{"compound": "InGaZnO4 (amorphous, low density, 4.75 g/cm³)", "system": "In atom (bonded to 5 O; 3.79 Å from the defect) at an O vacancy holding one H (charge -1; as H on metal; the missing O was bonded to 1 In, 2 Ga and 1 Zn; nearest metals Ga at 1.9 Å, Ga at 2.2 Å, In at 2.3 Å, Ga at 2.9 Å and Zn at 3.0 Å)", "method": "r2SCAN", "remark": "not checked against measurements; a learned potential made the glass; metals trap two of the electrons, and in HSE06 such forms are almost never as stable as charge +1; without the cell's charged background, about 0.2 eV higher per unit of positive charge; with the core hole its sign may differ", "initial-state chemical shift of the In 1s binding energy from its mean in the defect-free film [eV]": -0.30, "In 1s binding energy shift without final-state effects, relative to the same atom in the absence of the defect [eV]": -0.47}